When CH3CH2OH* → CH2CH2OH* + H* on Cp-precovered Mo(110) (2.3 Cp/nm²) (1.75 nm² of surface per periodic cell) is calculated with harmonic transition-state theory on RPBE//rev-vdW-DF2, the log10 of the backward rate constant in s⁻¹ (300 °C, per site at unit coverages) is 4.7.
When the elementary step RhCl(PF3)2* + * → RhCl(PF3)* + PF3* on Rh(100) is calculated with harmonic transition-state theory on optB88-vdW//rev-vdW-DF2 (remark: the same calculation in rev-vdW-DF2 missed its lab check on barriers; it probably has a faster way to split), the log10 of the backward rate constant in s⁻¹ (300 °C, per site at unit coverages) is 9.7 and the log10 of the reaction probability per collision from the gas (300 °C) is 0.0.